Calculated properties

When the Ge$_\text{Al}$ defect (4-fold site) in a sheet of CuAl$_{2}$S$_{4}$ (1 in 8) is calculated with PBEsol, the density of states within about 0.4 eV of the Fermi level is 0.358 states/eV per atom.

We ran r2SCAN on N substituting for C in Ti3C2Si in P63/mmc (8.33% N) and found that its density of states within about 0.4 eV of the Fermi level is 0.308 states/eV per atom.

When a neutral Ru vacancy (next to 1 Nb, 8 Ru and 3 Ta) in TaNbRu6 in C2/m (32-atom cell) is calculated with r2SCAN, the density of states within about 0.4 eV of the Fermi level is 1.005 states/eV per atom.

We ran LDA on NiSi in #59 (under +0.75% of biaxial strain in the (001) plane) and found that its density of states within about 0.4 eV of the Fermi level is 0.294 states/eV per atom.

We ran PBE on the neutral F$_\text{i}$ defect in ordered Ba$_{0.5}$Ca$_{0.5}$Ga$_{2}$P$_{2}$ in #164 (30-atom cell) and found that its density of states within about 0.4 eV of the Fermi level is 0.107 states/eV per atom.

When Ge substituting for P in Ga2NP in P3m1 (1 in 9) is calculated with LDA, the density of states within about 0.4 eV of the Fermi level is 0.115 states/eV per atom.

When C15 ZrV2 in Fd-3m is calculated with r2SCAN, the density of states within about 0.4 eV of the Fermi level is 1.893 states/eV per atom.

When MoNiSi in #216 is calculated with r2SCAN, the density of states within about 0.4 eV of the Fermi level is 0.585 states/eV per atom, the spin polarisation near the Fermi level is 43.27 % and the largest spin moment on one atom is 1.417 μB.